DFT results

hydroxylated α-cristobalite SiO2(101) (single silanols, 4.9 OH/nm²), band of the O-H stretch of OH bonded to Hf (the highest in wavenumber of 3 such; one mode per cell) at the reacting site before the step Hf-O-H* + GaMe3 → Hf-O-GaMe2* + CH4 (earlier: HfCl4 binds at O-H and loses Cl as HCl, then H2O replaces the grafted group's Cl with OH, releasing HCl (three times)), 1.6 nm² supercell
functional: rev-vdW-DF2
mean bond distance of the stretching bonds: 0.964 Å